{"formula": "hydroxylated α-Al2O3(0001) surface with 15.3 nm⁻² of bridging OH", "case": "reaction O-H* + (O)2GaEt* → (O)3Ga* + C2H6 (later ligand exchange; following O-H* + GaEt3 → O-GaEt2* + C2H6 and then O-H* + O-GaEt2* → (O)2GaEt* + C2H6; the grafted Ga is bonded to two O and one OH of the surface), 1.37 nm² supercell", "xc": "r2SCAN+rVV10", "position of the slab's highest filled level on the vacuum scale prior to the reaction step [eV]": -5.56, "pre-reaction slab LUMO (vs. vacuum) [eV]": -0.75, "surface-normal dipole of the simulation cell at the TS minus that of the surface before reaction (positive outwards) [e Å]": 0.14}
{"formula": "shorted metal-ferroelectric-metal structure of Pca2_1 Hf0.5Zr0.5O2(001) with W(110) as top and bottom electrodes", "case": "8-cation-layer ordered-alloy film, bcc-W electrodes strained to the film lattice, monodomain, sharp interfaces, P relative to cubic fluorite, topmost cation layer fully substituted with Y, 1/2 O vacancies at the top interface per cation in that layer, P pointing toward the top electrode", "xc": "LDA on r2SCAN+rVV10 geometries", "remark": "not checked against measurements", "top-interface n-type SBH change from its stoichiometric value [eV]": -0.90}
{"formula": "Cr(001)/P4mm-BaTiO3(001)/Cr(001) junction in short circuit", "case": "16 cation planes thick, ending in TiO2 below and BaO above, bcc Cr strained to fit the film, abrupt single-domain model, polarized away from the top interface, planes counted from the interface that the polarization points away from", "xc": "r2SCAN+rVV10", "remark": "not checked against measurements", "plane-resolved DOS at E = E_F in cation plane no. 13 [per eV per cation]": 0.0026, "plane-resolved DOS at E = E_F in cation plane no. 14 [per eV per cation]": 0.19, "plane-resolved DOS at E = E_F in cation plane no. 15 [per eV per cation]": 0.011, "plane-resolved DOS at E = E_F in cation plane no. 16 [per eV per cation]": 0.40}
{"formula": "zincite (ZnO)", "case": "Li–Cu complex (LiZn–CuZn), charge -1, spin 1/2, about Cs symmetry, nucleus: Cu with 4 O at 1.86 to 2.02 Å, part of the defect and with the most spin", "xc": "DFT-HSE06", "remark": "not checked against measurements", "C_Q(⁶³Cu) [MHz]": -141, "asymmetry of the EFG tensor": 0.47}
{"formula": "gaseous InClI2", "case": "name: chlorodiiodoindium", "xc": "binary-encounter-Bethe (BEB) theory on G0W0 levels//ωB97X-D3(BJ)", "remark": "not checked against measurements", "electron-impact ionisation rate coefficient for Maxwellian electrons at kT = 2 eV [m³/s]": 7.1e-16, "electron-impact ionisation rate coefficient for Maxwellian electrons at kT = 3 eV [m³/s]": 5.6e-15, "electron-impact ionisation rate coefficient for Maxwellian electrons at kT = 5 eV [m³/s]": 3.3e-14, "electron-impact ionisation rate coefficient for Maxwellian electrons at kT = 10 eV [m³/s]": 1.5e-13}
{"formula": "Ti2N", "sg": "P42/mnm", "case": "interstitial S, S takes a site of N and pushes that atom out, under 1 bar of S2, if no compound forms", "xc": "r2SCAN+rVV10 on rescaled r2SCAN geometries", "remark": "not checked against measurements; the lowest interstitial has a host atom off its site, which may take a high barrier to reach; in the undisturbed crystal it would dissolve less, bind to vacancies more strongly and perhaps move faster; beyond the dilute limit, so only a formal value", "log₁₀ c_eq (dissolved S atoms per host atom, T = 100 °C)": 7.2, "log₁₀ c_eq (dissolved S atoms per host atom, T = 400 °C)": 1.8, "log₁₀ c_eq (dissolved S atoms per host atom, T = 800 °C)": -0.6}
{"formula": "In-Ga-Zn oxide (amorphous, 3:2:1 metal atomic ratio)", "case": "O atom (bonded to 2 In, 1 Ga and 1 Zn; 3.63 Å from the defect) at an O vacancy (charge 0; the missing O was bonded to 1 In, 2 Ga and 1 Zn; nearest metals Ga at 1.8 Å, In at 1.8 Å, Zn at 2.5 Å, Ga at 2.5 Å and Ga at 3.5 Å)", "xc": "DFT-r2SCAN", "remark": "not checked against measurements; a learned potential made the glass; with the core hole its sign may differ", "initial-state O 1s binding energy relative to the average for oxygen in the defect-free film [eV]": 0.45, "initial-state ΔBE(O 1s) vs. the same atom without the defect [eV]": 0.22}
{"formula": "WSi2", "sg": "I4/mmm, no. 139", "case": "W_Si-V_Si pair", "xc": "DFT-r2SCAN", "remark": "this method missed its lab check on diffusion in compounds; uses lower magnetic states in which it wasn't relaxed; may not be converged with the cell's size", "Q⊥c (formation plus migration), stoichiometric crystal at 300 °C [eV]": 6.65}
{"formula": "non-crystalline In-Zn oxide of metal composition In:Zn = 2:1", "case": "O atom (bonded to 4 In; 2.87 Å from the defect) at an O vacancy (charge +2; the missing O was bonded to 3 In; nearest metals In at 2.3 Å, In at 2.7 Å, In at 2.8 Å, Zn at 2.9 Å and Zn at 3.0 Å)", "xc": "DFT-r2SCAN", "remark": "not checked against measurements; a learned potential made the glass; includes a lasting rearrangement of the glass; without the cell's charged background, about 0.2 eV higher per unit of positive charge; with the core hole its sign may differ", "initial-state O 1s binding energy relative to the average for oxygen in the defect-free film [eV]": -0.10, "initial-state ΔBE(O 1s) vs. the same atom without the defect [eV]": 0.43}
{"formula": "reaction H2* → 2 H* on Al-terminated Al3Ti(110) precovered with 21.4 H per nm²", "case": "surface cell area 1.4 nm²", "xc": "RPBE//rev-vdW-DF2", "remark": "not checked against measurements; the surface itself rearranges", "energy change of the surface reaction, each species adsorbed on its own [eV]": 0.49}
{"formula": "gas-phase abstraction process Al(CH3CH(CH3)O)(CH3)2 + H → Al(CH3CH(CH2)O)(CH3)2 + H2", "xc": "CCSD(T)//ωB97X-D3(BJ)", "H(products) − H(reactants) at 298 K [kJ mol⁻¹]": -4.9}
{"formula": "4H-SiC", "case": "Ir at an interstitial site (Ir_i), 4H polytype, charge +3, atom: Si with 4 C at 1.75 to 2.04 Å and 1 Ir at 2.20 Å, 2.2 Å from the defect", "xc": "r2SCAN ΔSCF", "remark": "such values missed their lab check; the frozen core may make Si's shifts 10 to 20% too large", "Si 2p BE shift referenced to the same crystallographic site in the pristine host [eV]": 2.07, "Si 2p core-level shift with respect to the site-averaged pristine bulk value [eV]": 2.09, "initial-state term of ΔE_B(Si 2p) (defective minus perfect crystal, same site) [eV]": 2.28, "final-state relaxation contribution to the Si 2p BE shift from the perfect-lattice value at the same site [eV]": -0.21}